Computed values

With HSE06+D3(BJ), we obtain for monoclinic GeSiN2O [Cm] a calculated band gap of 5.21 eV. With DFT (r2SCAN), we obtain for tetragonal FeAu2Ni intermetallic [P4/mmm] (remark: doubtful: it includes the strain energy of another functional's geometry) an energy of formation of 0.10 eV/atom. With DFT (r2SCAN), we obtain for orthorhombic ordered In0.4Ga0.6P0.8As0.2 [Imm2] ((010) in-plane biaxial strain of +1.6%) a hole mass (harmonic mean over directions) of 0.157 m_e. Calculations on hexagonal lithium niobite [P63/mmc] ((11-20) in-plane biaxial strain of +0.5%) with DFT (PBEsol) yield a strain normal to the (11-20) plane of -0.185 %. Calculations on trigonal ordered SnS1.25Se0.75 [P3m1] ((0001) in-plane biaxial strain of +1.6%) with PBE+D3(BJ) (remark: doubtful) yield a hole mass (harmonic mean over directions) of 0.781 m_e. Calculations on hexagonal ordered TiCoGe0.5Si0.5 [P-6] (uniaxial [0001] strain of +3%, laterally clamped) with DFT (PBEsol) yield a density of states within about 0.4 eV of the Fermi level of 0.761 states/eV per atom, an energy relative to the unstrained cell of 9.894 meV/atom and a uniaxial stress, positive in tension of 8.284 GPa. With DFT (PBEsol), we obtain for IrAgCuIn [Pmmm] (-1.5% biaxial strain in the (001) plane) (remark: doubtful) a mean in-plane stress, positive in tension of -4.144 GPa. With optB88-vdW, we obtain for orthorhombic TiNbO4 (titanium niobium oxide) [Cmmm] (remark: doubtful: it includes the strain energy of another functional's geometry) an energy of formation of -3.12 eV/atom. With DFT (PBEsol), we obtain for Hg4PbSiP4 [Amm2] (at 4 GPa) a volume of 19.3 Å³/atom. With HSE06@PBE, we obtain for trigonal ordered Ga0.5Al0.5N [P3m1] (+1% [0001] uniaxial strain) a calculated band gap of 4.00 eV. Calculations on 1T-tantalum disulfide (at 8 gigapascals) with PBE+D3(BJ) yield a change in volume of -10.57 %. Calculations on rhombohedral IrCo intermetallic [R-3m] (-2.4% [0001] uniaxial strain) with MACE-MPA-0 (machine-learned potential) yield an energy relative to the unstrained cell of 10.18 meV/atom and a uniaxial stress, positive in tension of -10.69 GPa. Calculations on orthorhombic W2MoSi6 (tungsten molybdenum silicide) [C222] ((100) in-plane biaxial strain of +2.4%) with DFT (PBEsol) yield a longest distance from Si to its first shell of neighbours of 2.740 Å and a strain normal to the (100) plane of -1.135 %. Calculations on orthorhombic GeSi2O6 [C222] (at 3 gigapascals) with PET-MAD-S 1.6 (machine-learned potential) yield a volume of 14.2 Å³/atom. Calculations on monoclinic Li2CuTeS3I [Cm] ((010) in-plane biaxial strain of +2%) with PBEsol0 (remark: doubtful: the step to a band edge, which was taken from another method's bands, may not hold here) yield a calculated band gap of 2.62 eV. Calculations on a free-standing 2D crystal of ordered W0.5Mo0.5S2 (uniaxial ΔL/L0 = +0.75% along the in-plane direction orthogonal to a shortest lattice vector) with HSE06@PBE yield an ionization energy of 5.99 eV.